When RbTl2BrCl2 (P4/mmm) is calculated with r2SCAN+rVV10, the net magnetic moment is 0.00 μB/atom.
We ran r2SCAN on RbCo2P2 (I4/mmm) and found that its phonon-limited resistivity at 300 K is 18.3 μΩ cm.
When Cu2WSe4 (I-42m) is calculated with r2SCAN+rVV10, the net magnetic moment is 0.00 μB/atom.
We ran G0W0 from r2SCAN (with r2SCAN's spin-orbit coupling added) on BaBiO2Cl (Cmcm) and found that its theoretical least direct gap by G0W0 with spin-orbit coupling is 4.73 eV and its theoretical excess of the least direct gap over the band gap by G0W0 with spin-orbit coupling is 0.03 eV.